Computed values

formula & system & functional & remark & log10 of the uptake rate on hydroxylated Si over that on SiO2 (150 °C) & log10 of the uptake rate on hydroxylated Si over that on SiO2 (250 °C) & log10 of the uptake rate on hydroxylated Si over that on SiO2 (350 °C) \\
\hline
Si(100)-(2×1), with one OH and one H on each dimer, and every OH on the same side of the row versus amorphous SiO2 with 4.1 OH per nm² & initial uptake of Mo(CO)6 with no inhibitor, precursor pressure of 10 Pa & transition-state theory on ωB97M-V//r²SCAN+rVV10 (no better than guessing on published processes) & r2SCAN+rVV10 missed its lab check on sticking probabilities; first steps on ideal surfaces, not a film's selectivity; one patch of a glass that a learned potential made; the slab has a lower form; this approach missed its lab check on selectivity & -7.2 & -5.8 & -4.9 \\